{"compound": "TlFe₂SnO₆", "space_group": "P1, no. 1", "method": "r2SCAN+U", "mean Bader charge on thallium atoms [e]": 1.61, "mean Bader charge on iron atoms [e]": 1.70, "mean Bader charge on tin atoms [e]": 2.52, "mean Bader charge on oxygen atoms [e]": -1.25}
{"compound": "Pd₃Pt₄In₂", "space_group": "C2/m, no. 12", "method": "r²SCAN", "elastic stiffness constant C11 [GPa]": 264, "elastic stiffness constant C12 [GPa]": 173, "elastic stiffness constant C13 [GPa]": 152, "elastic stiffness constant C22 [GPa]": 242, "elastic stiffness constant C23 [GPa]": 173, "elastic stiffness constant C33 [GPa]": 272}
{"compound": "SrNiPdGa₂", "space_group": "I-4m2, no. 119", "method": "r²SCAN", "L* value": 81, "a* value": 1, "colour coordinate b*": 8, "CIE 1976 a,b chroma": 8}
{"compound": "Sr₈CaP₆", "space_group": "R-3, no. 148", "method": "HSE", "calculated minimum direct band gap [eV]": 1.70, "calculated E_gap with SO coupling [eV]": 1.23}